When Sr6TeS4Se [C2/m, No. 12] is calculated with PET-OMat-S (machine-learned potential), the volume is 30 Å³/atom.
We ran TM on CoNi2Ga [P4/mmm, No. 123] (-1% biaxial strain in the (001) plane) and found that its magnetic moment is 0.5 μB/atom.
We ran PBEsol on SnZnGe2O6 [R3, No. 146] (R3 order with 29% unlike pairs) and found that its energy relative to the R3 order with 100% unlike pairs is -23.68 meV/atom.
We ran Stillinger-Weber (force field) on ordered Hg0.5Zn0.5Se [Cm, No. 8] (Cm order with 54% unlike pairs) and found that its bulk modulus is 59 GPa.
We ran r2SCAN on PdCu2Si [I-4m2, No. 119] and found that its formation energy is -0.2 eV/atom.
When Rb3ReO4 [Imm2, No. 44] (+1.2% uniaxial strain along [001]) is calculated with AM05, the theoretical band gap is 1.7 eV.
We ran SevenNet-l3i5 (machine-learned potential) on CaBNO5 [P3121, No. 152] and found that its lowest optical phonon at the zone centre (negative if imaginary) is -92.57 cm⁻¹.
We ran HSE06 on Pd4Cu3Sn2 [C2/m, No. 12] (+1% biaxial strain in the (100) plane) and found that its density of states within about 0.2 eV of the Fermi level is 0.216 states/eV per atom, its energy relative to the unstrained cell is 2.268 meV/atom and its mean in-plane stress, positive in tension is 2.322 GPa.
When Cd4SnSe2Te3 [R3m] is calculated with BEEF-vdW, the density of states within about 0.2 eV of the Fermi level is 0.147 states/eV per atom.
We ran mBEEF on Ti2WS4Se2 [Cm, No. 8] and found that its theoretical band gap is 0.0 eV.
When KRhSe2 [R-3m, No. 166] is calculated with RPA@r²SCAN (remark: doubtful: it includes the strain energy of another functional's geometry), the formation energy is -0.8 eV/atom.
We ran PBEsol on MnCoZn2 [I4/mmm] (at 9 GPa) and found that its volume is 12 Å³/atom.
We ran r2SCAN on WMnGaC [P-6m2] (remark: doubtful) and found that its formation energy is -0.1 eV/atom.
We ran PBEsol+D3(BJ) on rock-salt KBr [Fm-3m] (+3% uniaxial strain along [111]) and found that its theoretical band gap is 4.3 eV. When unstrained KBr (Fm-3m) is measured, the band gap is 7.5 eV.
We ran HSE06 on ordered VS0.5Se1.5 [Pmm2, No. 25] and found that its largest spin moment on one atom is 1.319 μB.
When Ag7In [Fmmm, No. 69] (on the lattice of Ag7Al) is calculated with rev-vdW-DF2, the density of states within about 0.2 eV of the Fermi level is 0.274 states/eV per atom.
When ZrPt2Se3Te3 [P3m1, No. 156] is calculated with rVV10, the volume is 25 Å³/atom.
When Ta2Cr2AlC3 [P63/mmc] is calculated with PBEsol+DMFT, the largest lasting moment of a d shell in the paramagnet is 0.591 μB, the largest instantaneous moment of a d shell is 2.014 μB and the mass enhancement of the quasiparticles is 1.555.
We ran MN15 on C12H14Cl4N4O2Pt [P-1, No. 2] (at 6 GPa) and found that its theoretical band gap is 4.5 eV.
We ran LDA on AlB4NAs4 [R3m, No. 160] (at 5 GPa) (remark: doubtful) and found that its density of states within about 0.2 eV of the Fermi level is 0.141 states/eV per atom.
When PbVS3 [Cmc21] (no spin) is calculated with HSE06 (remark: doubtful: it includes the strain energy of another functional's geometry), the energy relative to the ferromagnetic start is 883.9 meV per V atom.
We ran vdW-DF-cx on Pb2CdO2I2 [C2/m, No. 12] (remark: without LO-TO splitting) and found that its highest zone-center phonon is 454 cm-1.
When CaZn [Pnma, No. 62] is calculated with HSE06, the formation energy is -0.2 eV/atom.
When In4SnS4 [Pa-3, No. 205] is calculated with r2SCAN, the formation energy is -0.7 eV/atom.